Calculated properties

RuTi [Pm-3m], Li in solid solution, chemical potentials bounded by the elemental phases or spontaneous vacancy formation, competing compounds not considered / RPBE on r2SCAN geometries (remark: the same calculation in r2SCAN missed its lab check; this route is in doubt) / equilibrium activation energy for diffusion by the Ru vacancy mechanism, relative to its most stable site (Ru-rich limit) 8.20 eV / Q (V_Ru mechanism, equilibrium, Ti-rich, from the most stable site) 4.87 eV